{"formula": "PbSnCl6", "sg": "#5", "xc": "PET-OMAD-S+D3(BJ) (machine-learned potential)", "volume [Å³/atom]": 29}
{"formula": "(001)-oriented rock-salt LaSe surface", "case": "film thickness 12.2 Å", "xc": "DFT (PBE)", "work function [eV]": 2.5}
{"formula": "Li2ZnGeO4", "sg": "#12", "xc": "PBE+D3", "electron effective mass [m_e]": 0.40}
{"formula": "(110)-oriented Nb4V2C3 surface", "sg": "#12", "case": "film thickness 12.0 Å", "xc": "DFT (PBE)", "density of states within about 0.2 eV of the Fermi level [states/eV per atom]": 0.667}